{"compound": "magnesium vanadium chloride MgVCl4", "space_group": "#10", "method": "r²SCAN+U+rVV10", "ΔHf [eV per atom]": -1.89}
{"compound": "C5H4O4N2", "space_group": "#4", "method": "r²SCAN+rVV10", "ΔHf [eV per atom]": -0.16}